According to PBEsol, polar orthorhombic (Pca21) HfO2 with Sn on 6.25% of the cation sites ((001) film at 0% biaxial strain, one quasi-random Hf30Sn2O64 cell, uniform polarization reversal through the tetragonal structure) (remark: not checked against measurements) has a polarisation switching barrier of 78.3 meV per formula unit, a ΔE(reversed − initial), same dopant site occupancy of 0.6 meV per formula unit and a spontaneous polarisation along c, taken as half the switched charge of 52.8 μC/cm2.